Computed values

We ran r2SCAN on InAlTi6N2 (P4/mmm, no. 123) (same cell size and shape as Ti6TlInN2) and found that its reflectance at 589 nm is 53.73 %, its refractive index n (λ = 589 nm) is 4.215, its extinction coefficient at 589 nm is 3.040, its refractive index n (λ = 193 nm) is 1.453 and its extinction coefficient at 193 nm is 2.422.
When Ti4B3C (Pm-3m) (on the lattice of Hf4B3C) is calculated with PBEsol, the reflectance at 589 nm is 45.20 %, the refractive index n (λ = 589 nm) is 2.828, the extinction coefficient at 589 nm is 2.447, the refractive index n (λ = 193 nm) is 1.196 and the extinction coefficient at 193 nm is 2.055.
We ran PBEsol on Re6CoNi (P-6m2) (on the lattice of Cu6CoNi) and found that its reflectance at 589 nm is 70.61 %, its refractive index n (λ = 589 nm) is 3.846, its extinction coefficient at 589 nm is 5.373, its refractive index n (λ = 193 nm) is 1.694 and its extinction coefficient at 193 nm is 3.279.
We ran r2SCAN on SrPtSn (P213) and found that its reflectance at 589 nm is 52.20 %, its refractive index n (λ = 589 nm) is 2.694, its extinction coefficient at 589 nm is 2.983, its refractive index n (λ = 193 nm) is 1.257 and its extinction coefficient at 193 nm is 1.481.
When RhIr3La2Ge4 (P-4m2, no. 115) (at p = 10 GPa) is calculated with r2SCAN, the reflectance at 589 nm is 52.18 %, the refractive index n (λ = 589 nm) is 2.772, the extinction coefficient at 589 nm is 2.993, the refractive index n (λ = 193 nm) is 2.095 and the extinction coefficient at 193 nm is 1.774.
When MoCl3 (Pm-3m, no. 221) (at p = 0.5 GPa) is calculated with r2SCAN (remark: doubtful: two programs disagree under PBEsol), the reflectance at 589 nm is 20.43 %, the refractive index n (λ = 589 nm) is 0.418, the extinction coefficient at 589 nm is 0.300 and the extinction coefficient at 193 nm is 1.484.
We ran PBEsol on Hf4Sr4O11 (Amm2, no. 38) (same cell size and shape as Sr4Ti4O11) and found that its reflectance at 589 nm is 14.87 %, its refractive index n (λ = 589 nm) is 2.243, its extinction coefficient at 589 nm is 0.149, its refractive index n (λ = 193 nm) is 2.637 and its extinction coefficient at 193 nm is 0.916.
When PbSiO3 (Pmmn, no. 59) (same cell size and shape as PbCO3) is calculated with HSE06+BSE, the reflectance at 589 nm is 16.52 % and the refractive index n (λ = 589 nm) is 2.369. Experiment gives unstrained PbSiO3 (monoclinic) a refractive index of 1.961 (at 589 nm, single value).